DFT results

Crystal & Space group & Case & Theory & Remark & Result \\
\hline
alpha-Al2O3 & R-3c & C on Al's site next to interstitial H, charge +1, spin 1/2, about C1 symmetry & PBEsol on HSE06 geometries & this charge is never the stable one & net spin on all the Al atoms 0.06 electrons; net spin on all the C atoms 0.62 electrons; net spin on all the H atoms 0.01 electrons; net spin on all the O atoms 0.31 electrons \\
wurtzite AlN & P6$_{3}$mc & C$_{\mathrm{Al}}$ center, charge 0, spin 1/2, about Cs symmetry & hybrid DFT (HSE06) & - & net spin on all the Al atoms 0.17 electrons; net spin on all the C atoms 0.64 electrons; net spin on all the N atoms 0.19 electrons \\